Q: What does r2SCAN+rVV10 with HSE06 band edges give for B at an interstitial site in As2Se3 (C2/m) (under the most favourable growth conditions for the dopant, Δμ_B = -0.27 eV relative to the elemental phase) (remark: a lower state may be missing; not checked against measurements)?
A: The formation energy with Fermi level at valence band top (charge -1) is 2.01 eV.

Task: estimate the r2SCAN with HSE06 band edges result for Al at an interstitial site in alpha-N4Si3 (P31c) (under the most favourable growth conditions for the dopant, Δμ_Al = -1.03 eV relative to the elemental phase) (remark: a lower state may be missing; an unsure finite-size correction; not checked against measurements).
Answer: formation energy with Fermi level at valence band top (charge -5) 31.09 eV